| crystal | case | theory | remark | core-level Zr 3d5/2 binding-energy shift (relative to the substrate's own line) [eV] |
|---|---|---|---|---|
| bare monoclinic ZrO2(-111) | surface Zr atom (bonded to 6 O, and to O of the adsorbate; 1.4 Å below the adsorbate-free surface's top heavy atom; one of 2 alike) beside reacted hexafluoroacetylacetone (enol) (split into C5HF6O2 (on Zr) and H (on O)), coverage 0.75 per nm² | PBEsol ΔSCF on r2SCAN+rVV10 geometries | its lab check passed, but had no case like this; other products may be lower; less sure for a transition metal in a compound | 0.10 |